monoclinic HfO₂, Nᵢ center, total spin moment of 1 μB in the 0 charge state and 0 μB in the -1 charge state; DD-r2SCAN + one-dimensional multiphonon theory with HSE06 coupling (remark: such values missed their lab check badly, and real capture can be far faster); direct nonradiative multiphonon electron capture cross section at T = 300 K, initial charge state 0: 3.8e-21 cm²
InGaZnO₄ in a low-density amorphous state at 4.75 g/cm³, In atom (bonded to 4 O; 3.88 Å from the defect) at interstitial H (charge -1; as a hydroxyl; nearest metals Zn at 2.6 Å, In at 2.8 Å, In at 2.8 Å, Zn at 2.9 Å and Zn at 3.1 Å); r2SCAN (remark: such values missed their lab check, which had only other elements; a learned potential made the glass; it may ionize in a larger cell; metals trap two of the electrons, and in HSE06 such forms are almost never as stable as charge +1); QCC C_Q for In-115: -272 MHz; quadrupole asymmetry parameter η: 0.23
aqueous oxidation of the Si-Si bond of SiH3-SiH3 (a cluster model of silicon) by H2O2 with NH3, extra explicit H2O: 3, etchant: 1 M and preassociated, oxidation: multistep; PBE0-D3(BJ)/SMD//B3LYP-D4 (remark: this method missed its lab check; the change with temperature is unreliable); log10 of the Eyring rate constant per bond (s⁻¹) at 80 °C and 1 M preassociated etchant: 0.2
methylated amorphous SiO₂ with 2.8 Si-CH₃/nm² and 1.4 OH/nm² (model of SiOCH), MoO2Cl2 adsorbed on a full inhibitor layer of acetic acid (bound by AcOH + OH* → C2H3O2* + H2O; 0.7 per nm²), 1.45 nm² supercell; transition-state theory on optB88-vdW//r2SCAN+rVV10 (remark: not checked against measurements; one patch of a glass that a learned potential made; the slab may have a lower form; with estimated vibrations); decadic logarithm of the molecular desorption rate constant in s⁻¹ at 250 °C: 11.8; decadic logarithm of the molecular desorption rate constant in s⁻¹ at 400 °C: 12.9
bilayer of a-Al₂O₃ on top of a-InGaZnO₄, O atom (bonded to 1 Ga at 1.88 Å, 2 Zn at 2.04 to 2.06 Å and 1 In at 2.32 Å; 6.6 Å into the amorphous InGaZnO4 from the interface) in a stack; HSE06 (remark: one small model of the interface); IAO atomic charge of oxygen in the electronic ground state: -1.03 e
theta-Al₂O₃, (Hᵢ–Hᵢ) defect complex, charge 0, Cs symmetry, local vibrational mode: the 2nd highest of 5, mainly a rattling of the whole H2 molecule; r2SCAN; E_kin(atom)/E_kin(mode) for the other of the two H atoms in the defect: 0.49; KE(H)/KE(mode) for one of the defect's two H atoms: 0.45
surface reaction SiCl₂CH₃_ads → CH₃_ads + SiCl₂_ads over Mo(110); RPBE//rev-vdW-DF2 (remark: the barrier may be far too high, as the path may not begin at the reactant's lowest pose; further bonds break past the saddle); intrinsic activation energy of the surface step, from the adsorbed reactant: 2.75 eV
4H-SiC, (B_C–Fᵢ) defect complex, 4H polytype, charge 0, on the C site with 4 Si at 1.89 Å, atom: F with 1 B at 1.48 Å and 1 Si at 1.63 Å, part of the defect; r2SCAN ΔSCF (remark: such values missed their lab check, which had only other elements); F 1s core-level shift with respect to F_C in the +1 charge state: -0.30 eV; initial-state F 1s binding-energy shift with respect to the F_C defect with charge +1: -0.65 eV; core-hole screening contribution to the F 1s binding-energy shift with respect to substitutional F_C with charge +1: 0.35 eV
gaseous W(NtBu)2(OMe)2; PBE0-D3(BJ); molecular dipole moment: 0.85 D; ε_HOMO: -6.46 eV; calculated E_gap (HOMO-LUMO): 6.16 eV; ZPE: 884.5 kJ mol⁻¹; standard-state entropy at 298 K: 639 J/(mol K); wavenumber of the strongest IR-active mode in the harmonic approximation: 1144 cm-1
monoclinic ZrO₂ [P2₁/c], (Ti_Zr–Va_Zr) defect complex, lowest formation energy configuration for each q; r2SCAN (remark: not checked against measurements); relaxation volume in charge state -4 with the Fermi level at the valence band maximum: 8.5 Å^3; V_rel (q = -4, EF = CBM): 8.0 Å^3; dE_f/dε_∥ ((001) biaxial strain, tension positive, charge state -4, EF = E_VBM): -160 meV/%; dE_f/dε (uniaxial stress ∥ [100], tensile ε > 0, q = -4, EF = E_VBM): -186 meV/%
substrate-free Hf₀.₅Zr₀.₅O₂ film 8 cation layers thick, cut parallel to the (-101) plane of the monoclinic P21/c crystal, ordering: alternating Hf/Zr planes, added O (as peroxide): 3 per face per cell, cell area: 35 Å²; r2SCAN+rVV10 (remark: not checked against measurements); d_1,2 (cation layers numbered from the surface, mean of both surfaces): 2.057 Å; d_2,3 (cation layers numbered from the surface, mean of both surfaces): 1.988 Å; d_3,4 (cation layers numbered from the surface, mean of both surfaces): 1.982 Å; d_4,5 (cation layers numbered from the surface, mean of both surfaces): 1.979 Å
the gas-phase dissociation ZnH(SMe) → ZnH + SMe; CCSD(T)//ωB97X-D3(BJ) (remark: not checked against measurements); energy required to break the bond at T = 0 K: 3.46 eV
gaseous ZrC17H34O6 in the saturated vapor over solid Zr2(C8H13O3)2(OiPr)6 (C8H13O3 has SMILES CC([O-])=CC(=O)OC(C)(C)C), molecular crystal in the P-1 structure, primitive cell of 2 formula units; rev-vdW-DF2 (remark: this method missed its lab check on differences between like compounds; melting and decomposition are ignored; this method overstates metal-organics' vapor pressures, on average over tenfold; a very soft mode may overstate the entropy and pressure; this functional's sublimation energies depend on the pseudopotentials); molar fraction at a saturation vapour pressure of 1 Torr: 0.76
gaseous Hf(NEtMe)2, name: bis(ethylmethylamido)hafnium; r2SCAN-D4//ωB97X-D3(BJ) (remark: not checked against measurements; more diffuse functions might bind the anion more); EA_adiab: 0.36 eV; anion VDE: 0.30 eV
process SF₅Cl(g) + e⁻ → SF₅(g) + Cl⁺(g) + 2e⁻; ωB97M-V//ωB97X-D3(BJ) (remark: not checked against measurements); 0 K thermochemical limit for the reaction: 15.49 eV
clean Rh(111), intact adsorbed TaCl5, areal coverage of 1.01 per square nanometer; r2SCAN on r2SCAN+rVV10 geometries; work function with the adsorbate present: 5.53 eV
gas-phase dissociative ionization e⁻ + ZnCl(StBu) → ZnCl⁺ + StBu + 2 e⁻; PBE0-D3(BJ)//ωB97X-D3(BJ) (remark: not checked against measurements); 0 K thermochemical limit for the reaction: 12.29 eV
amorphous Ga-Zn-O with Ga:Zn = 1:5, Zn atom (neighbours O at 1.95, 1.97 and 2.06 Å; nearest metal Zn at 2.70 Å; 1.8 Å from the defect) at an O vacancy (charge +1; the missing O was bonded to 1 Ga and 2 Zn; nearest metals Zn at 1.5 Å, Zn at 1.8 Å, Ga at 2.9 Å, Zn at 3.0 Å and Zn at 3.5 Å); LAK on r2SCAN geometries (remark: not checked against measurements; a learned potential made the glass; it may ionize in a larger cell; the isotropic part lacks core polarization; this form is never the stable one in HSE06); contact hyperfine coupling to the Zn-67 nucleus: 146 MHz; smallest-magnitude principal value of the ⁶⁷Zn hyperfine tensor: 137 MHz; principal ⁶⁷Zn HFCC (middle in magnitude): 147 MHz; principal value of A(⁶⁷Zn) with the largest magnitude: 155 MHz
aluminum–ruthenium neutral-atom pair in isolation, lowest state found, classical two-body scattering using the repulsive portion of V(R), COM collision energy; scalar-relativistic MP2 (remark: not checked against measurements); σMT(E = 100 eV): 3.58 Å²
Al(dmap)(CH3) adsorbed on Cu(111), dmap: 1-dimethylamino-2-propoxide; rev-vdW-DF2; shortest interfacial Al–Cu bond, adsorbate Al to surface Cu: 2.53 Å; shortest interfacial O–Cu bond, adsorbate O to surface Cu: 2.17 Å; intramolecular Al–C bond length of the adsorbed species: 1.99 Å; longest carbon-carbon bond length in the adsorbate: 1.53 Å; intramolecular Al–O bond length of the adsorbed species: 1.81 Å; intramolecular C–O bond length of the adsorbed species: 1.43 Å
Si(100)-(2×1) with two H per dimer, one on each dimer atom, reaction PCl3 → PCl2* + Cl*, 1.18 nm² supercell; ωB97M-V//r2SCAN+rVV10 (remark: not checked against measurements); ΔE_rxn (separated reactants → adsorbed products, surface annealed): -1.11 eV
gas-phase dissociative ionization e⁻ + Et2O → OEt + C2H5⁺ + 2 e⁻, parent molecule: diethyl ether; B2GP-PLYP-D3(BJ)//ωB97X-D3(BJ) (remark: this method's mean absolute error is over its lab check's limit; a structure keeps a stray imaginary mode); 0 K thermochemical limit for the reaction: 11.59 eV
w-Al₀.₇₉₆B₀.₂₀₄N with a 180° domain wall on (10-10), inversion domain boundary of zigzag IDB* type, one randomly generated alloy arrangement with 216 sites; PBEsol on r2SCAN+rVV10 geometries (remark: not checked against measurements); wall energy: 239 mJ/m²
hexafluoroacetylacetone (enol) adsorbed on β-Si3N4(0001) with 6.0 NH2 and 6.0 NH per nm², coverage 0.67 × 10¹⁴ cm⁻², molecular state; r2SCAN+rVV10 (remark: at best metastable, as a reacted form is lower in r2SCAN+rVV10); E_def,surf: 0.86 eV; deformation energy of the adsorbate: 1.62 eV; E_int between the deformed adsorbate and surface: -3.11 eV; ΔEc,nl on adsorption (nonlocal dispersion term): -0.52 eV
amorphous Ga-Zn-O with Ga:Zn = 1:2, Zn atom (neighbours O at 1.91, 1.98 and 2.11 Å; nearest metal Ga at 3.05 Å; 2.01 Å from the defect) at an O vacancy (charge +1; the missing O was bonded to 1 Ga and 2 Zn; nearest metals Ga at 1.7 Å, Zn at 2.0 Å, Zn at 2.3 Å, Ga at 3.2 Å and Ga at 3.5 Å); LAK on r2SCAN geometries (remark: a learned potential made the glass; this form is never the stable one in HSE06); s contribution to the local spin moment in the PAW sphere: 0.026 electrons; p-orbital spin population in the atom's PAW sphere: 0.027 electrons; d contribution to the atomic spin moment inside the PAW sphere: 0.010 electrons
wurtzite GaN with Sc on 16.7% of the cation sites, (0001) film at +2% biaxial strain, one quasi-random Ga40Sc8N48 cell, single domain; PBEsol (remark: not checked against measurements); piezoelectric coefficient e33: 1.64 C/m2; piezoelectric coefficient e31: -0.33 C/m2; piezoelectric coefficient e15: -0.17 C/m2; piezoelectric stress constant e31,f of a clamped thin film: -0.99 C/m2
GaN (wurtzite), Yb content 25% of cation sites, cell and ions relaxed to zero stress, single Ga₃₆Yb₁₂N₄₈ SQS cell; PBEsol (remark: not checked against measurements); longitudinal wave velocity along the c axis at constant electric displacement: 6.01 km/s
Si₂N₂O [Cmc2₁], Hᵢ center, charge 0, spin 1/2, about Cs symmetry, nucleus: Si with 1 O at 1.62 Å and 3 N at 1.72 to 1.73 Å, 2.87 Å from the atom with the most spin, mean of 2 alike; HSE06 (remark: this charge is never the stable one; the isotropic part lacks core polarization); A_iso(²⁹Si): -1.31 MHz; axial component b of the ²⁹Si hyperfine tensor (A∥ = a + 2b): -0.53 MHz
HfAl [Cmcm], Va_Al center; RPBE (remark: the same calculation in r2SCAN missed its lab check on diffusion in compounds); effective defect formation energy in the stoichiometric compound at 300 °C: 2.00 eV
CH3CCH adsorbed on Ru(10-15); rev-vdW-DF2; zero-point energy change on adsorption (ΔZPE): -0.02 eV; adsorbate net charge from Bader charge analysis: -0.64 e; Δφ on adsorption at 1.35 nm² per adsorbate: -0.26 eV; wavenumber of the stiffest harmonic adsorbate mode: 3013 cm-1
gaseous Mo(CO)3(CNMe), name: tricarbonyl(methyl isocyanide)molybdenum; binary-encounter-Bethe (BEB) theory on Hartree-Fock orbitals with an ωB97M-V threshold (remark: not checked against measurements; Hartree-Fock's electronic state may differ from DFT's); electron-impact ionisation rate coefficient for Maxwellian electrons at kT = 2 eV: 1.4e-15 m³/s; electron-impact ionisation rate coefficient for Maxwellian electrons at kT = 3 eV: 6.9e-15 m³/s; electron-impact ionisation rate coefficient for Maxwellian electrons at kT = 5 eV: 3.2e-14 m³/s; electron-impact ionisation rate coefficient for Maxwellian electrons at kT = 10 eV: 1.4e-13 m³/s
the sublimation In2(C5H9O2)2(Et)4(s) → In2(C5H9O2)2(Et)4(g) (C5H9O2 has SMILES [O-]CC1CCCO1), molecular crystal, space group P21/c, 4 formula units per primitive cell, hypothetical packing copied from the Al analogue; PBE0-D4//rev-vdW-DF2 (remark: the same calculation in rev-vdW-DF2 missed its lab check on differences between like compounds); sublimation energy excluding zero-point and thermal contributions: 114.9 kJ mol⁻¹; Δ_subH at 298 K (approximated by static Δ_subE − 2RT): 109.9 kJ mol⁻¹; D4 vdW part of the vibrationless sublimation energy: 126.9 kJ mol⁻¹